With SCAN, we obtain for niobium gallium carbide (space group #160) an atomic volume of 14.5 A^3/atom.